## WMoS3Se, sheet, -0.8% uniaxial strain in its plane, at right angles to a shortest lattice vector
GLLB-SC results
average electron effective mass: 0.39 mₑ

## rubidium aluminate (Fd-3m), (111) in-plane biaxial strain of -0.8%
PBEsol results
average electron effective mass: 0.38 mₑ

## ordered Hf0.25Ti0.75O2 (C2/m), +1.2% [001]/[010] shear strain
r2SCAN results
remark: doubtful
average electron effective mass: 1.00 mₑ

## ordered AlTe0.5Se0.5 (R3m)
PBE+D3(BJ) results
remark: doubtful
average electron effective mass: 0.39 mₑ